Relaxed structures from a DFT study of these cases:
- C on O's site with added H near the interface of amorphous SiO2 on β-Ga2O3(-201)
- C on O's site near the interface of amorphous SiO2 on β-Ga2O3(-201)

They can include metastable forms and reference structures, such as a clean host or a free molecule. Learned potentials proposed many of the starting structures, and made any amorphous part.

A periodic cell (CGa60HO155Si33, charge +5), relaxed in r2SCAN:
250
Lattice="10.5862 0 0 0.3246 10.5813 0 0 0 27.0751" pbc="T T T"
Ga 4.103 6.738 0.23
Ga 8.015 0.512 0.258
Ga 10.298 2.833 0.494
Ga 1.771 4.702 0.611
O 9.765 1.077 0.807
O 8.055 9.325 0.814
O 3.51 5.102 0.883
O 5.802 7.082 0.891
O 9.015 6.518 1.01
Ga 6.379 8.759 1.124
O 2.04 0.315 1.199
O 1.382 3.034 1.215
O 10.783 8.848 1.198
O 6.957 1.547 1.324
O 3.041 7.918 1.31
O 4.078 2.309 1.405
O 6.31 4.438 1.395
O 5.13 10.017 1.423
O 9.119 3.793 1.51
O 0.858 5.894 1.657
Ga 7.47 3.164 2.127
Ga 4.572 4.006 2.105
Ga 0.144 0.032 2.185
Ga 5.312 1.125 2.171
Ga 9.049 8.365 2.155
Ga 6.593 6.05 2.299
Ga 1.482 7.479 2.332
Ga 3.512 9.53 2.295
Ga 2.463 2.021 2.377
Ga 9.715 5.396 2.448
O 7.208 7.937 2.909
O 1.728 9.218 3.25
O 9.519 9.978 3.177
O 0.775 1.431 3.329
O 5.782 2.791 3.289
O 3.47 0.653 3.401
O 7.986 5.286 3.408
O 5.137 5.551 3.443
O 10.075 7.228 3.358
O 3.052 3.547 3.492
O 6.297 0.088 3.597
O 8.465 2.267 3.607
O 10.693 4.365 3.746
O 4.49 8.492 3.655
O 2.308 6.474 3.771
Ga 8.013 0.546 3.982
Ga 10.186 2.648 4.041
Ga 1.851 4.737 4.141
Ga 6.184 8.986 4.105
Ga 4.051 6.796 4.159
Ga 5.556 3.016 5.017
Ga 1.591 9.265 5.088
Ga 3.382 0.865 5.207
Ga 7.755 5.138 5.213
Ga 9.968 7.178 5.185
O 7.185 3.493 5.84
O 7.913 0.6 5.904
O 5.032 1.408 5.856
O 9.414 5.578 5.923
O 1.023 7.683 5.871
O 3.177 9.796 5.873
O 0.413 10.449 5.882
O 10.044 2.745 5.988
O 8.763 8.342 5.967
O 6.032 9.095 5.99
O 2.235 2.022 6.115
O 1.665 4.819 6.068
O 6.589 6.297 6.063
O 3.867 6.929 6.051
O 4.56 4.008 6.305
Ga 0.626 1.419 6.824
Ga 9.429 9.904 6.827
Ga 6.125 0.227 6.908
Ga 8.317 2.346 6.913
Ga 2.08 6.55 6.98
Ga 7.24 7.807 7.022
Ga 4.273 8.739 6.989
Ga 10.43 4.472 7.083
Ga 5.043 5.798 7.113
Ga 2.715 3.587 7.155
Ga 5.43 3.043 7.792
O 9.56 1.047 7.909
O 6.729 1.787 7.915
O 7.684 9.597 7.938
O 3.244 5.35 8.075
O 5.481 7.563 8.05
O 2.802 8.031 8.115
O 4.84 10.299 8.103
O 0.99 3.265 8.171
O 8.861 3.843 8.169
O 0.527 5.989 8.17
O 10.418 8.874 8.279
O 3.782 2.569 8.43
O 5.974 4.678 8.45
O 8.175 6.743 8.421
O 1.516 0.385 8.475
Ga 9.904 7.181 8.833
Ga 1.591 9.108 8.825
Ga 7.692 5.032 8.941
Ga 3.336 0.868 8.967
Ga 10.354 0.638 9.503
H 7.964 1.85 9.662
Ga 7.743 9.738 9.732
Ga 5.225 7.91 9.846
Ga 3.031 5.633 9.876
Ga 0.775 3.514 10.012
O 4.704 6.203 10.393
O 6.941 8.282 10.449
O 9.34 10.303 10.386
C 7.334 1.667 10.527
O 6.537 0.688 10.567
O 2.489 4.004 10.586
O 0.384 1.849 10.696
O 1.946 6.895 10.704
O 9.734 7.33 10.743
O 4.157 9.097 10.732
O 1.265 9.513 10.662
O 3.161 1.213 10.826
O 7.425 5.163 10.932
O 10.205 4.626 11.038
O 7.399 2.51 11.471
Ga 0.477 6.243 11.692
Ga 7.947 7.21 11.665
Ga 10.216 9.232 11.709
Ga 5.608 5.396 11.767
Ga 2.632 8.434 11.755
Ga 3.362 2.946 11.93
Ga 1.399 0.831 12.041
Ga 4.48 10.554 12.062
Ga 8.664 4.317 12.209
O 8.588 8.816 12.501
O 4.713 1.744 12.671
O 4.252 4.506 12.691
O 6.321 6.782 12.661
O 10.342 0.221 12.761
O 2.82 10.072 12.759
O 0.688 7.952 12.853
O 1.906 2.409 13.003
O 1.459 5.215 12.965
O 3.63 7.335 12.962
Ga 6.373 2.155 13.111
O 8.851 6.064 13.078
O 5.655 9.591 13.206
O 9.629 3.065 13.329
O 6.992 3.836 13.575
O 7.502 0.81 13.688
Ga 9.3 1.288 13.746
Ga 0.779 3.669 13.746
Ga 3.081 5.777 13.703
Ga 7.431 9.571 13.667
Ga 5.267 7.852 13.789
Si 0.588 8.003 14.51
Si 8.4 6.745 14.582
O 7.33 7.982 14.626
O 1.652 6.901 15.034
O 0.927 9.494 14.989
O 9.772 7.44 15.087
Si 7.053 4.079 15.242
O 0.643 4.317 15.427
O 7.862 5.463 15.433
O 4.703 7.373 15.416
O 9.395 0.652 15.599
O 3.108 5.194 15.64
O 7.712 2.676 15.741
O 5.522 4.131 15.737
Si 1.46 5.569 16.002
Si 0.617 10.523 16.199
O 1.262 1.207 16.366
O 3.245 2.865 16.459
Si 8.165 1.355 16.585
Si 4.127 4.196 16.555
Si 4.803 8.136 16.823
O 6.953 0.359 16.906
O 3.878 9.489 16.896
O 6.357 8.547 17.107
Si 2.185 2.087 17.417
O 0.926 6.028 17.405
O 0.465 9.63 17.49
O 9.038 1.726 17.85
O 4.235 7.23 18.04
Si 6.776 9.799 18.04
O 4.314 4.684 18.062
O 8.177 4.156 18.198
O 3.125 1.174 18.32
O 1.308 3.042 18.367
Si 3.829 10.201 18.382
O 6.454 6.107 18.742
O 9.136 6.462 18.742
Si 10.755 6.339 18.838
Si 4.845 6.008 18.905
O 5.4 10.153 18.86
Si 8.533 2.783 18.988
Si 0.971 9.297 19.028
O 8.032 9.501 18.998
Si 7.891 5.485 19.115
O 2.558 9.563 19.175
O 0.749 7.739 19.327
O 7.129 2.228 19.562
Si 0.697 3.522 19.822
O 0.596 5.135 19.799
O 10.511 10.188 19.887
O 9.787 2.91 19.98
Si 8.969 9.802 20.309
O 4.32 6.031 20.414
O 7.843 4.974 20.634
O 7.955 0.403 21.134
Si 6.884 1.597 21.057
O 1.577 3.084 21.07
O 5.367 1.076 21.184
O 9.127 8.524 21.281
O 3.266 10.414 21.735
Si 7.271 4.372 22.043
Si 4.393 5.663 22.02
O 7.317 2.755 22.089
Si 4.144 0.864 22.223
O 5.716 4.758 22.206
O 3.04 4.856 22.416
Si 2.362 3.391 22.46
O 0.916 8.834 22.5
O 3.541 2.312 22.554
Si 9.868 8.646 22.732
Si 2.169 9.833 22.839
O 4.548 6.96 22.976
O 8.259 4.958 23.157
O 1.184 0.595 23.432
O 9.291 10.003 23.423
O 4.781 0.292 23.594
O 9.398 7.345 23.568
O 1.341 3.177 23.733
O 3.104 9.2 23.993
Si 8.295 6.263 24.102
O 6.792 6.787 24.24
Si 0.815 1.799 24.407
Si 5.239 7.162 24.457
O 9.813 1.642 24.704
Si 4.416 9.899 24.668
Si 8.956 0.232 24.807
O 5.396 8.692 25.045
O 7.61 0.64 25.576
O 8.724 5.795 25.578
O 4.323 6.416 25.554
O 1.458 1.559 25.917
O 9.92 9.705 25.855
O 3.67 0.144 26.009
O 0.286 7.21 26.261
O 1.81 9.425 26.276
Si 2.185 0.266 26.61
O 0.158 4.593 26.636
Si 0.389 8.778 26.604
Si 9.827 6.024 26.691

A periodic cell (CGa60HO155Si33, charge +7), relaxed in r2SCAN:
250
Lattice="10.5862 0 0 0.3246 10.5813 0 0 0 27.0751" pbc="T T T"
Ga 8.066 0.471 0.312
Ga 4.107 6.697 0.31
Ga 6.206 8.851 0.27
Ga 10.396 2.755 0.484
Ga 1.804 4.669 0.621
O 9.813 1.014 0.838
O 7.923 9.28 0.775
O 3.543 5.057 0.925
O 5.808 7.176 0.876
O 9.006 6.449 1.044
O 2.067 0.309 1.222
O 10.734 8.814 1.204
O 1.441 3.025 1.296
O 3.01 7.898 1.293
O 5.174 9.996 1.302
O 7.067 1.543 1.413
O 4.163 2.3 1.423
O 6.392 4.471 1.372
O 9.237 3.705 1.561
O 0.866 5.881 1.611
Ga 5.384 1.068 2.117
Ga 4.672 3.999 2.094
Ga 8.954 8.307 2.112
Ga 7.548 3.219 2.186
Ga 3.571 9.494 2.217
Ga 0.486 10.55 2.223
Ga 6.669 6.105 2.254
Ga 1.447 7.46 2.34
Ga 2.546 1.993 2.399
Ga 9.771 5.346 2.472
O 7.383 7.719 3.091
O 1.737 9.204 3.227
O 9.473 9.947 3.155
O 5.88 2.811 3.303
O 10.126 7.19 3.339
O 3.566 0.627 3.391
O 0.837 1.369 3.357
O 8.017 5.078 3.433
O 5.187 5.561 3.389
O 6.292 0.077 3.634
O 3.162 3.485 3.578
O 4.507 8.483 3.591
O 8.504 2.286 3.744
O 0.196 4.345 3.766
O 2.335 6.441 3.751
Ga 8.013 0.558 3.945
Ga 6.247 8.9 3.904
Ga 10.27 2.625 3.994
Ga 4.08 6.788 4.098
Ga 1.941 4.696 4.154
Ga 5.528 3.06 4.987
Ga 1.625 9.26 5.055
Ga 3.47 0.869 5.191
Ga 7.807 5.042 5.24
Ga 10.008 7.156 5.156
O 3.212 9.807 5.833
O 9.461 5.55 5.925
O 1.056 7.689 5.87
O 6.087 8.997 5.859
O 0.444 10.441 5.865
O 7.899 0.663 5.998
O 5.128 1.467 5.963
O 10.192 2.73 5.973
O 3.91 6.939 6.01
O 8.836 8.346 5.959
O 2.351 2.027 6.124
O 7.129 3.4 6.107
O 1.731 4.826 6.083
O 6.655 6.22 6.059
O 4.592 4.071 6.271
Ga 6.149 0.058 6.719
Ga 0.752 1.376 6.794
Ga 9.484 9.893 6.835
Ga 8.559 2.346 6.872
Ga 7.321 7.749 6.95
Ga 4.314 8.708 6.892
Ga 2.135 6.565 6.96
Ga 10.553 4.495 7.073
Ga 5.089 5.83 7.107
Ga 2.792 3.601 7.185
Ga 5.563 3.134 7.696
O 9.639 1.03 7.912
O 7.707 9.596 7.885
O 5.55 7.575 7.984
O 4.923 10.275 7.973
O 8.988 3.821 8.133
O 3.318 5.384 8.071
O 2.851 8.052 8.092
O 1.093 3.299 8.192
O 0.605 6.02 8.192
O 10.418 8.93 8.324
O 1.62 0.408 8.392
O 3.943 2.591 8.398
O 8.269 6.748 8.392
O 6.063 4.728 8.47
O 6.759 1.882 8.609
Ga 1.634 9.147 8.762
Ga 3.449 0.872 8.859
Ga 7.822 5.015 8.893
Ga 9.977 7.202 8.871
Ga 10.457 0.656 9.509
Ga 7.614 9.721 9.664
Ga 5.262 7.923 9.763
C 6.649 1.671 9.893
Ga 3.07 5.677 9.868
Ga 0.837 3.575 10.026
O 6.16 0.533 10.283
O 4.722 6.278 10.376
O 6.979 8.227 10.415
O 9.138 10.551 10.401
O 1.085 9.733 10.53
O 2.527 4.086 10.611
O 4.178 9.117 10.615
O 3.199 1.194 10.708
O 0.389 1.919 10.685
O 1.999 7.008 10.706
O 7.044 2.505 10.753
O 9.85 7.403 10.778
O 7.701 5.203 10.856
H 8.545 0.551 11.133
O 10.402 4.714 11.177
Ga 5.844 5.331 11.455
Ga 8.055 7.213 11.635
Ga 3.483 2.828 11.733
Ga 2.831 8.375 11.732
Ga 0.673 6.273 11.836
Ga 10.31 9.191 11.772
O 5.03 3.828 11.942
Ga 1.392 0.867 12.024
Ga 4.507 10.523 11.994
Ga 8.833 4.428 12.32
O 8.62 8.876 12.448
Ga 6.249 2.389 12.623
O 6.435 6.636 12.58
O 2.794 10.022 12.63
O 10.31 0.279 12.715
O 4.676 1.54 12.759
O 2.014 2.444 12.897
O 3.778 7.297 12.926
O 0.701 7.953 12.969
O 8.959 6.154 13.125
O 5.687 9.493 13.058
O 1.77 5.371 13.15
O 7.513 0.967 13.295
O 9.802 3.122 13.312
O 7.195 3.798 13.456
Ga 7.424 9.733 13.517
Ga 9.272 1.399 13.719
Ga 1.004 3.748 13.717
Ga 5.474 7.765 13.715
Ga 3.046 6.396 14.302
O 7.286 8.04 14.513
Si 8.354 6.785 14.584
Si 0.48 8.082 14.617
O 0.85 9.587 14.989
Si 6.995 4.069 15.115
O 9.667 7.528 15.181
O 1.531 7.005 15.284
O 4.582 7.343 15.315
O 0.632 4.313 15.409
O 7.761 5.487 15.363
O 5.42 4.211 15.535
O 9.293 0.703 15.56
O 7.572 2.687 15.742
O 3.017 5.301 15.924
Si 0.198 0.03 16.212
Si 1.335 5.522 16.162
O 1.172 1.292 16.357
O 3.225 2.892 16.406
Si 8.066 1.381 16.58
Si 4.142 4.192 16.568
Si 4.73 8.059 16.811
O 6.91 0.313 16.896
O 3.772 9.375 16.891
O 6.283 8.493 17.033
Si 2.171 2.118 17.385
O 0.672 5.945 17.496
O 0.419 9.679 17.484
O 8.97 1.755 17.822
O 4.213 7.091 17.995
Si 6.727 9.733 18.006
O 4.48 4.569 18.084
O 3.126 1.148 18.205
O 8.169 4.188 18.285
Si 3.772 10.171 18.344
O 1.368 3.097 18.381
O 5.342 10.082 18.811
O 6.449 6.147 18.885
Si 8.53 2.783 19.018
Si 4.852 5.939 18.956
Si 10.69 6.339 18.988
O 9.084 6.495 18.976
Si 0.917 9.319 19.026
O 7.962 9.425 18.991
O 2.5 9.614 19.186
Si 7.862 5.473 19.255
O 0.759 7.752 19.323
O 7.143 2.21 19.618
Si 0.729 3.517 19.854
O 0.609 5.133 19.913
O 10.428 10.173 19.879
O 9.828 2.872 19.963
Si 8.902 9.735 20.31
O 4.274 5.98 20.455
O 7.816 4.891 20.745
Si 6.85 1.548 21.09
O 1.627 3.037 21.078
O 7.866 0.309 21.154
O 5.317 1.048 21.203
O 9.137 8.469 21.289
O 3.244 10.353 21.833
Si 7.212 4.29 22.133
Si 4.366 5.624 22.075
O 7.275 2.673 22.167
Si 4.135 0.807 22.281
O 5.657 4.682 22.256
Si 2.357 3.337 22.502
O 3.019 4.817 22.494
O 0.91 8.789 22.594
O 3.521 2.241 22.667
Si 9.848 8.594 22.754
Si 2.189 9.742 22.952
O 4.598 6.922 23.05
O 8.128 4.919 23.282
O 9.223 9.933 23.437
O 4.828 0.179 23.624
O 9.384 7.281 23.579
O 1.263 0.476 23.664
O 1.278 3.108 23.727
O 3.189 9.073 24.064
Si 8.278 6.245 24.174
Si 0.749 1.762 24.448
O 6.817 6.909 24.394
Si 5.236 7.131 24.55
O 9.742 1.575 24.669
Si 8.893 0.167 24.816
Si 4.403 9.91 24.755
O 5.384 8.725 25.393
O 7.562 0.56 25.635
O 8.736 5.76 25.632
O 4.297 6.407 25.614
O 9.878 9.65 25.863
O 3.575 0.263 25.978
O 1.309 1.624 26.028
O 0.291 7.179 26.278
O 1.768 9.457 26.292
Si 2.106 0.309 26.639
O 0.198 4.538 26.638
Si 0.368 8.75 26.616
Si 9.864 5.97 26.727

A periodic cell (CGa60HO155Si33, charge +7), relaxed in r2SCAN:
250
Lattice="10.5862 0 0 0.3246 10.5813 0 0 0 27.0751" pbc="T T T"
Ga 4.045 6.799 0.207
Ga 8.006 0.508 0.378
Ga 6.191 8.868 0.377
Ga 10.322 2.753 0.556
Ga 1.704 4.691 0.572
O 3.498 5.034 0.59
O 7.911 9.296 0.836
O 9.777 1.004 0.892
Ga 4.81 3.801 0.927
O 5.738 7.168 0.911
O 8.977 6.457 1.054
O 10.726 8.811 1.246
O 2.074 0.33 1.251
O 4.123 2.227 1.33
O 1.418 3.044 1.285
O 6.409 4.482 1.299
O 2.978 7.901 1.271
O 6.962 1.615 1.398
O 5.162 10.038 1.356
O 9.127 3.717 1.547
O 0.874 5.856 1.674
Ga 8.927 8.32 2.183
Ga 3.558 9.509 2.213
Ga 5.384 1.096 2.329
Ga 6.591 6.1 2.303
Ga 1.391 7.495 2.337
Ga 0.446 10.555 2.287
Ga 2.496 2.009 2.422
Ga 7.509 3.182 2.37
Ga 9.699 5.328 2.46
O 7.34 7.69 3.105
O 1.766 9.227 3.242
O 9.469 9.927 3.229
O 3.645 0.758 3.43
O 0.854 1.38 3.368
O 5.888 2.741 3.422
O 7.903 5.013 3.421
O 10.089 7.158 3.352
O 5.147 5.624 3.535
O 2.993 3.531 3.639
O 4.525 8.521 3.572
O 6.345 0.03 3.684
O 8.564 2.205 3.739
O 10.686 4.31 3.744
O 2.327 6.485 3.715
Ga 6.267 8.878 4.007
Ga 8.033 0.525 4.139
Ga 10.289 2.576 4.131
Ga 4.743 3.901 4.141
Ga 1.777 4.809 4.151
Ga 4.017 6.905 4.18
Ga 1.682 9.298 5.097
Ga 10.013 7.142 5.188
Ga 3.66 0.898 5.277
Ga 7.805 4.944 5.282
O 1.089 7.687 5.829
O 3.315 9.812 5.812
O 9.477 5.507 5.903
O 6.117 8.966 5.918
O 0.509 10.451 5.92
O 10.266 2.695 6.047
O 6.66 6.181 6.044
O 3.904 6.94 6.043
O 8.847 8.318 5.976
O 7.994 0.588 6.081
O 4.533 4.104 6.055
O 1.7 4.865 6.057
O 5.254 1.397 6.16
O 2.441 2.008 6.161
O 7.364 3.335 6.152
Ga 0.849 1.359 6.916
Ga 4.337 8.682 6.946
Ga 9.549 9.836 6.894
Ga 6.556 10.575 6.887
Ga 8.647 2.302 7.041
Ga 2.118 6.583 7
Ga 7.342 7.686 6.995
Ga 5.747 3.003 7.08
Ga 2.805 3.645 7.083
Ga 10.55 4.486 7.123
Ga 5.107 5.778 7.134
O 9.732 0.998 7.984
O 5.562 7.507 8.006
O 7.761 9.503 7.955
O 3.328 5.334 8.057
O 2.852 8.031 8.097
O 4.957 10.165 8.068
O 1.172 3.273 8.181
O 0.615 6.002 8.183
O 4.052 2.56 8.323
O 9.096 3.796 8.266
O 6.05 4.507 8.286
O 10.477 8.834 8.301
O 1.697 0.36 8.435
O 8.264 6.642 8.382
O 6.897 1.785 8.546
Ga 1.65 9.119 8.827
Ga 3.504 0.76 8.915
Ga 7.758 4.906 8.883
Ga 9.955 7.143 8.898
H 4.077 3.106 9.128
Ga 10.375 0.608 9.651
C 6.742 1.625 9.828
Ga 5.285 7.935 9.79
Ga 7.756 9.697 9.762
Ga 3.092 5.675 9.881
Ga 0.892 3.53 10.031
O 6.23 0.504 10.251
O 4.778 6.233 10.317
O 7.001 8.201 10.432
O 2.632 4.007 10.54
O 9.275 10.364 10.46
O 4.155 9.113 10.609
O 1.21 9.589 10.615
O 3.389 1.236 10.688
O 0.532 1.857 10.712
O 7.082 2.495 10.685
O 2.004 6.962 10.685
O 7.685 5.165 10.838
O 9.831 7.341 10.779
O 10.444 4.664 11.169
Ga 5.851 5.313 11.469
Ga 8.049 7.181 11.648
Ga 2.719 8.46 11.702
Ga 10.228 9.255 11.738
Ga 3.522 2.805 11.822
Ga 0.65 6.283 11.814
O 5.067 3.79 11.903
Ga 4.549 10.532 11.986
Ga 1.384 0.888 12.179
Ga 8.836 4.392 12.288
O 8.632 8.789 12.536
Ga 6.298 2.333 12.556
O 6.417 6.608 12.599
O 2.845 10.093 12.664
O 10.337 0.26 12.791
O 4.707 1.535 12.826
O 3.73 7.354 12.886
O 0.703 7.97 12.942
O 2.038 2.478 12.953
O 5.707 9.476 13.017
O 1.759 5.374 13.125
O 8.948 6.11 13.111
O 9.807 3.101 13.299
O 7.484 0.943 13.36
O 7.205 3.761 13.425
Ga 7.428 9.707 13.53
Ga 9.238 1.386 13.697
Ga 0.976 3.778 13.726
Ga 5.439 7.77 13.688
Ga 3.015 6.429 14.257
O 7.245 8.01 14.532
Si 8.328 6.766 14.564
Si 0.454 8.085 14.584
O 0.833 9.575 15.006
Si 6.976 4.049 15.076
O 9.647 7.51 15.15
O 7.74 5.463 15.342
O 1.511 7.016 15.263
O 4.542 7.376 15.294
O 0.602 4.343 15.414
O 5.395 4.197 15.487
O 9.273 0.7 15.568
O 7.552 2.689 15.746
O 3.006 5.314 15.885
Si 1.33 5.549 16.147
Si 0.171 0.027 16.213
O 1.148 1.289 16.368
O 3.186 2.908 16.395
Si 4.123 4.199 16.525
Si 8.047 1.382 16.574
Si 4.699 8.078 16.793
O 6.888 0.325 16.909
O 3.743 9.395 16.894
O 6.25 8.511 17.035
Si 2.148 2.128 17.383
O 0.701 5.972 17.502
O 0.386 9.686 17.494
O 8.946 1.762 17.824
O 4.478 4.578 18.041
O 4.185 7.101 17.975
Si 6.697 9.747 18.009
O 3.114 1.17 18.205
O 8.163 4.207 18.279
Si 3.748 10.19 18.344
O 1.347 3.098 18.394
O 5.315 10.097 18.822
Si 4.84 5.944 18.915
O 6.437 6.167 18.851
Si 8.513 2.799 19.007
Si 10.686 6.358 18.98
O 9.079 6.516 18.954
Si 0.893 9.336 19.03
O 7.927 9.442 19.007
Si 7.85 5.5 19.23
O 2.474 9.642 19.193
O 0.741 7.77 19.345
O 7.122 2.244 19.619
Si 0.703 3.531 19.855
O 0.586 5.148 19.913
O 10.405 10.191 19.887
O 9.8 2.89 19.968
Si 8.875 9.766 20.311
O 4.271 5.966 20.424
O 7.785 4.943 20.733
Si 6.839 1.587 21.089
O 1.588 3.062 21.1
O 7.853 0.346 21.163
O 5.304 1.089 21.216
O 9.104 8.51 21.309
O 3.234 10.397 21.841
Si 4.35 5.654 22.047
Si 7.201 4.334 22.119
O 7.26 2.717 22.165
Si 4.122 0.851 22.288
O 5.649 4.731 22.287
Si 2.333 3.372 22.509
O 3.005 4.85 22.492
O 0.899 8.841 22.584
O 3.503 2.282 22.684
Si 9.842 8.641 22.754
Si 2.175 9.787 22.949
O 4.568 6.979 23
O 8.134 4.955 23.267
O 9.214 9.962 23.477
O 4.807 0.226 23.64
O 9.427 7.308 23.576
O 1.245 0.514 23.673
O 1.272 3.142 23.76
Si 8.278 6.302 24.125
O 3.165 9.113 24.072
O 6.829 7.009 24.27
Si 0.739 1.791 24.473
Si 5.252 7.199 24.475
O 9.735 1.595 24.724
Si 4.388 9.94 24.759
Si 8.882 0.186 24.862
O 5.361 8.745 25.383
O 8.654 5.844 25.622
O 4.382 6.403 25.557
O 7.554 0.586 25.687
O 9.857 9.655 25.902
O 3.566 0.273 26.003
O 1.312 1.635 26.049
O 0.269 7.183 26.319
O 1.751 9.466 26.331
O 10.685 4.557 26.647
Si 0.347 8.76 26.649
Si 2.096 0.322 26.662
Si 9.786 5.999 26.716
